Relaxed structures from a DFT study of these cases:
- tris(dimethylamino)silane adsorbed on a full inhibitor layer of aniline (bound by aniline → C6H6N* + ½ H2; 2.7 per nm²) on bare W(110)
- the reaction SiH(NMe2)3 → Si(NMe2)3* + H* (SiH(NMe2)3 = tris(dimethylamino)silane) at a full inhibitor layer of aniline (bound by aniline → C6H6N* + ½ H2; 2.7 per nm²) on bare W(110)
- the reaction [C6H5N]H* + SiH(NMe2)3 → [C6H5N]SiH(NMe2)2* + HNMe2 (SiH(NMe2)3 = tris(dimethylamino)silane) at a full inhibitor layer of aniline (bound by aniline → C6H6N* + ½ H2; 2.7 per nm²) on bare W(110)
- tris(dimethylamino)silane adsorbed on a full inhibitor layer of aniline (bound by aniline → C6H6N* + ½ H2; 2.7 per nm²), less one molecule per cell, on bare W(110)
- the reaction SiH(NMe2)3 → Si(NMe2)3* + H* (SiH(NMe2)3 = tris(dimethylamino)silane) at a full inhibitor layer of aniline (bound by aniline → C6H6N* + ½ H2; 2.7 per nm²), less one molecule per cell, on bare W(110)

They can include metastable forms and reference structures, such as a clean host or a free molecule. Learned potentials proposed many of the starting structures, and made any amorphous part.

A slab (C24H37N6SiW84), relaxed in r2SCAN+rVV10 with the first 42 atoms held:
152
Lattice="12.9382 0 0 -5.9863 11.47 0 0 0 27.5" pbc="T T F"
W 3.862 0.273 6
W 11.586 0.819 6
W 6.373 1.365 6
W 1.159 1.912 6
W 8.883 2.458 6
W 3.669 3.004 6
W -1.545 3.55 6
W 6.179 4.096 6
W 0.965 4.643 6
W 8.69 5.189 6
W 3.476 5.735 6
W -1.738 6.281 6
W 5.986 6.827 6
W 0.772 7.374 6
W 8.497 7.92 6
W 3.283 8.466 6
W -1.931 9.012 6
W 5.793 9.558 6
W 0.579 10.104 6
W -4.635 10.651 6
W 3.09 11.197 6
W 0 0 8.235
W 7.724 0.546 8.235
W 2.51 1.092 8.235
W 10.235 1.639 8.235
W 5.021 2.185 8.235
W -0.193 2.731 8.235
W 7.531 3.277 8.235
W 2.317 3.823 8.235
W 10.042 4.37 8.235
W 4.828 4.916 8.235
W -0.386 5.462 8.235
W 7.338 6.008 8.235
W 2.124 6.554 8.235
W -3.09 7.101 8.235
W 4.635 7.647 8.235
W -0.579 8.193 8.235
W 7.145 8.739 8.235
W 1.931 9.285 8.235
W -3.283 9.832 8.235
W 4.441 10.378 8.235
W -0.772 10.924 8.235
W 3.872 0.277 10.442
W 0.756 7.398 10.447
W 3.29 8.446 10.448
W 0.591 10.104 10.431
W 3.116 11.164 10.421
W 11.592 0.838 10.463
W 6.354 1.363 10.464
W 1.152 1.922 10.531
W 8.882 2.451 10.474
W 3.638 3.014 10.484
W -1.552 3.561 10.454
W 6.204 4.081 10.474
W 0.958 4.651 10.508
W 8.687 5.174 10.464
W 3.462 5.742 10.488
W -1.747 6.295 10.47
W 6 6.813 10.469
W 8.495 7.913 10.486
W -1.924 9.033 10.474
W 5.811 9.55 10.517
W -4.628 10.662 10.502
W 7.848 0.523 12.59
W 10.255 1.691 12.597
W 10.007 4.361 12.602
W 4.851 4.858 12.636
W -0.447 5.534 12.623
W -3.101 7.134 12.616
W -0.611 8.245 12.637
W -3.278 9.83 12.629
W 4.416 10.409 12.582
W 2.635 1.066 12.706
W 5.034 2.153 12.658
W -0.197 2.783 12.689
W 7.517 3.259 12.717
W 7.365 5.993 12.726
W 2.064 6.56 12.663
W 4.64 7.616 12.725
W 7.105 8.734 12.699
W 1.936 9.239 12.67
W -0.683 10.931 12.706
W 12.802 0.021 12.834
W 2.268 3.913 12.862
N 6.273 2.113 14.376
N 2.657 5.572 14.424
N 0.995 3.089 14.453
C 6.621 0.713 14.552
C 4.038 5.971 14.598
C -5.066 10.356 14.625
C -3.719 11.029 14.592
C 1.018 1.685 14.678
C 0.117 9.76 14.718
C 2.485 10.528 14.685
C 8.041 0.457 14.753
C 2.306 1.023 14.822
C 4.966 4.878 14.824
C 5.851 7.635 14.839
C 1.55 9.442 14.841
C -0.37 11.144 14.838
C 6.387 5.2 14.873
C 6.846 6.553 14.921
C 4.43 7.343 14.887
C -0.21 1.03 15.029
H 7.918 9.32 14.972
H 3.513 10.347 15.028
H -0.586 5.502 15.097
H -0.541 8.988 15.134
H -2.932 10.491 15.126
C 6.704 11.094 15.084
H 6.047 2.598 15.245
H 0.58 3.624 15.212
H 8.639 1.185 15.294
H 11.88 1.629 15.34
H 10.536 3.87 15.297
H 7.056 4.452 15.287
H 2.099 5.55 15.278
H 6.122 8.559 15.336
H 4.587 4.006 15.351
H -2.54 6.978 15.387
H 3.75 8.018 15.391
H 1.824 8.579 15.435
H 3.005 1.439 15.543
H 7.761 6.751 15.465
H 5.862 10.58 15.53
H -1.212 11.379 15.483
H -2.526 8.537 16.225
C 10.41 3.694 16.37
C -2.472 7.451 16.375
H 10.253 2.616 16.51
Si -0.531 5.567 16.612
H 9.488 4.202 16.698
N -1.232 7.077 17.034
H -3.351 7.153 16.967
N -1.354 4.133 17.104
H 2.644 4.13 17.071
H 2.84 6.577 17.089
N 1.041 5.49 17.304
H 1.376 7.564 17.252
H 1.076 3.39 17.445
C 1.716 4.248 17.648
C 1.866 6.651 17.589
H -1.011 8.751 18.291
C -1.131 7.662 18.359
C -1.462 3.83 18.523
H 11.446 2.745 18.682
H 1.985 4.234 18.713
H 2.062 6.742 18.667
H -0.277 7.259 18.901
H 10.562 4.255 18.963
H -2.033 7.465 18.956
H -0.607 4.229 19.07

A slab (C24H37N6SiW84), relaxed in r2SCAN+rVV10 with the first 42 atoms held:
152
Lattice="12.9382 0 0 -5.9863 11.47 0 0 0 27.5" pbc="T T F"
W 3.862 0.273 6
W 11.586 0.819 6
W 6.373 1.365 6
W 1.159 1.912 6
W 8.883 2.458 6
W 3.669 3.004 6
W -1.545 3.55 6
W 6.179 4.096 6
W 0.965 4.643 6
W 8.69 5.189 6
W 3.476 5.735 6
W -1.738 6.281 6
W 5.986 6.827 6
W 0.772 7.374 6
W 8.497 7.92 6
W 3.283 8.466 6
W -1.931 9.012 6
W 5.793 9.558 6
W 0.579 10.104 6
W -4.635 10.651 6
W 3.09 11.197 6
W 0 0 8.235
W 7.724 0.546 8.235
W 2.51 1.092 8.235
W 10.235 1.639 8.235
W 5.021 2.185 8.235
W -0.193 2.731 8.235
W 7.531 3.277 8.235
W 2.317 3.823 8.235
W 10.042 4.37 8.235
W 4.828 4.916 8.235
W -0.386 5.462 8.235
W 7.338 6.008 8.235
W 2.124 6.554 8.235
W -3.09 7.101 8.235
W 4.635 7.647 8.235
W -0.579 8.193 8.235
W 7.145 8.739 8.235
W 1.931 9.285 8.235
W -3.283 9.832 8.235
W 4.441 10.378 8.235
W -0.772 10.924 8.235
W 3.871 0.277 10.443
W 0.757 7.399 10.446
W 3.29 8.446 10.448
W 0.591 10.105 10.43
W 3.117 11.164 10.42
W 11.591 0.837 10.463
W 6.354 1.363 10.464
W 1.151 1.922 10.531
W 8.882 2.451 10.475
W 3.638 3.013 10.484
W -1.552 3.56 10.453
W 6.204 4.081 10.475
W 0.958 4.65 10.506
W 8.687 5.174 10.464
W 3.462 5.742 10.488
W -1.747 6.295 10.469
W 6 6.813 10.469
W 8.495 7.913 10.486
W -1.924 9.033 10.475
W 5.811 9.55 10.515
W -4.628 10.661 10.501
W 7.849 0.522 12.59
W 10.254 1.692 12.599
W 10.008 4.362 12.603
W 4.851 4.858 12.636
W -0.446 5.535 12.616
W -3.1 7.134 12.616
W -0.611 8.244 12.638
W -3.277 9.829 12.631
W 4.415 10.41 12.582
W 2.636 1.065 12.709
W 5.034 2.152 12.657
W -0.199 2.785 12.689
W 7.518 3.261 12.718
W 7.365 5.993 12.726
W 2.065 6.56 12.663
W 4.641 7.614 12.724
W 7.106 8.736 12.697
W 1.935 9.237 12.67
W -0.683 10.93 12.705
W 12.803 0.024 12.832
W 2.266 3.914 12.864
N 6.275 2.114 14.376
N 2.656 5.575 14.427
N 0.991 3.088 14.452
C 6.623 0.713 14.552
C 4.039 5.971 14.598
C -5.063 10.355 14.623
C -3.715 11.029 14.594
C 1.017 1.683 14.674
C 0.122 9.76 14.713
C 2.488 10.527 14.678
C 8.043 0.457 14.751
C 2.307 1.023 14.823
C 4.966 4.877 14.824
C 5.855 7.632 14.838
C 1.553 9.439 14.838
C -0.367 11.143 14.837
C 6.387 5.197 14.875
C 6.848 6.549 14.921
C 4.434 7.343 14.887
C -0.209 1.026 15.028
H 7.922 9.32 14.972
H 3.517 10.349 15.019
H -0.54 8.991 15.126
H -2.93 10.49 15.13
C 6.705 11.091 15.081
H 6.046 2.597 15.245
H 0.566 3.616 15.21
H -0.567 5.56 15.162
H 8.641 1.183 15.295
H 11.881 1.625 15.339
H 4.585 4.005 15.349
H 10.506 3.995 15.348
H 7.055 4.448 15.289
H 2.098 5.564 15.281
H 6.128 8.557 15.334
H -2.358 7.212 15.432
H 3.754 8.018 15.391
H 1.825 8.581 15.442
H 3.002 1.44 15.548
H 7.768 6.746 15.459
H 5.865 10.575 15.527
H -1.208 11.377 15.483
H 10.28 2.621 16.433
C 10.447 3.705 16.402
C -2.368 7.531 16.481
H -2.365 8.629 16.493
Si -0.489 5.537 16.673
H 9.56 4.184 16.847
H -3.313 7.199 16.938
H 2.749 4.193 17.014
N -1.262 4.052 17.098
H 2.836 6.649 17.141
N -1.211 7.008 17.185
N 1.094 5.468 17.339
H 1.22 3.367 17.355
H 1.333 7.554 17.408
C 1.823 4.239 17.604
C 1.876 6.647 17.673
H -1.304 2.514 18.535
C -1.289 3.61 18.483
C -1.185 7.424 18.576
H 2.105 4.173 18.663
H 2.101 6.679 18.748
H -1.045 8.509 18.652
H -0.409 3.962 19.021
H 10.758 3.979 19.012
H -0.367 6.938 19.11
H -2.123 7.173 19.091

A slab (C24H37N6SiW84), relaxed in r2SCAN+rVV10 with the first 42 atoms held:
152
Lattice="12.9382 0 0 -5.9863 11.47 0 0 0 27.5" pbc="T T F"
W 3.862 0.273 6
W 11.586 0.819 6
W 6.373 1.365 6
W 1.159 1.912 6
W 8.883 2.458 6
W 3.669 3.004 6
W -1.545 3.55 6
W 6.179 4.096 6
W 0.965 4.643 6
W 8.69 5.189 6
W 3.476 5.735 6
W -1.738 6.281 6
W 5.986 6.827 6
W 0.772 7.374 6
W 8.497 7.92 6
W 3.283 8.466 6
W -1.931 9.012 6
W 5.793 9.558 6
W 0.579 10.104 6
W -4.635 10.651 6
W 3.09 11.197 6
W 0 0 8.235
W 7.724 0.546 8.235
W 2.51 1.092 8.235
W 10.235 1.639 8.235
W 5.021 2.185 8.235
W -0.193 2.731 8.235
W 7.531 3.277 8.235
W 2.317 3.823 8.235
W 10.042 4.37 8.235
W 4.828 4.916 8.235
W -0.386 5.462 8.235
W 7.338 6.008 8.235
W 2.124 6.554 8.235
W -3.09 7.101 8.235
W 4.635 7.647 8.235
W -0.579 8.193 8.235
W 7.145 8.739 8.235
W 1.931 9.285 8.235
W -3.283 9.832 8.235
W 4.441 10.378 8.235
W -0.772 10.924 8.235
W 3.871 0.276 10.436
W 0.755 7.404 10.435
W 3.286 8.448 10.445
W 0.588 10.106 10.429
W 3.117 11.17 10.42
W 11.587 0.838 10.457
W 6.356 1.367 10.461
W 1.15 1.916 10.524
W 8.895 2.478 10.502
W 3.638 3.013 10.478
W -1.547 3.551 10.464
W 6.21 4.082 10.468
W 0.959 4.644 10.499
W 8.693 5.175 10.479
W 3.458 5.742 10.48
W -1.757 6.279 10.483
W 5.995 6.813 10.465
W 8.492 7.908 10.486
W -1.925 9.029 10.471
W 5.808 9.545 10.513
W -4.63 10.653 10.495
W 7.832 0.523 12.573
W 10.25 1.681 12.608
W 5.025 2.152 12.645
W 4.843 4.859 12.624
W -0.426 5.551 12.579
W -3.099 7.144 12.637
W -0.605 8.245 12.626
W -3.285 9.837 12.619
W 4.407 10.402 12.585
W 2.626 1.07 12.693
W -0.161 2.735 12.695
W 7.517 3.262 12.747
W 7.34 5.992 12.698
W 2.058 6.561 12.651
W 4.63 7.619 12.718
W 7.095 8.724 12.694
W 1.932 9.24 12.67
W -0.696 10.933 12.698
W 12.797 0.002 12.812
W 2.263 3.908 12.862
W 10.008 4.354 12.856
H -1.194 4.173 13.641
N 6.252 2.117 14.367
N 2.627 5.576 14.407
C 6.591 0.716 14.541
N 1.017 3.087 14.488
C 4.005 5.967 14.574
C -5.083 10.354 14.605
C -3.731 11.018 14.584
C 8.005 0.459 14.733
C 1.04 1.699 14.714
C 0.098 9.767 14.704
C 2.462 10.539 14.697
C 2.306 1.009 14.821
C 4.913 4.854 14.787
C 6.336 5.17 14.773
H -3.486 7.324 14.758
C 1.531 9.448 14.841
C -0.395 11.148 14.828
C 6.805 6.522 14.885
C 4.401 7.329 14.891
C 5.817 7.609 14.853
C -0.203 1.042 14.985
H 7.885 9.318 14.955
H 3.487 10.37 15.049
C 6.686 11.102 15.045
H 0.361 3.576 15.131
H -0.567 9.003 15.119
H -2.951 10.465 15.117
H 8.609 1.226 15.19
H 6.024 2.6 15.236
H 7.006 4.416 15.168
H -0.436 6.052 15.17
H 11.888 1.658 15.257
H 2.084 5.546 15.265
H 4.538 4.007 15.354
H 3.715 8 15.391
H 6.103 8.527 15.353
H 3.043 1.425 15.502
H 7.689 6.658 15.492
H 1.797 8.595 15.456
H 5.843 10.599 15.502
H -1.236 11.378 15.475
Si 10.166 4.495 15.607
C -3.092 7.33 15.794
H -2.07 7.736 15.775
N -1.028 4.285 16.195
C -0.335 5.565 16.154
H -3.725 8.061 16.321
H 0.733 5.407 16.353
N 9.73 6.035 16.39
H 10.381 1.627 16.466
N 9.242 3.398 16.668
H -0.682 6.284 16.909
H 8.772 1.407 17.143
C 9.635 2.083 17.121
H 7.192 3.094 17.079
H 7.722 4.792 17.094
C 8.018 3.776 17.342
H -0.934 2.564 17.426
C -0.674 3.618 17.445
H 0.414 3.672 17.582
C -3.13 6.159 17.838
H 10.044 2.098 18.143
H -2.256 6.748 18.156
H 8.918 6.668 18.235
H -1.133 4.068 18.338
H 9.877 5.181 18.308
H 8.129 3.716 18.437
